Computed values

We ran r2SCAN on the (101) surface of Mg₄NiCu (P4/mcc, tetragonal) (8.0 Å film) and found that its WF is 3.7 eV.
When a (100) film of Y2Ni2Sn (about 7 Å thick (on the ordered crystal's own axes)) is calculated with BEEF-vdW, the WF is 3.3 eV.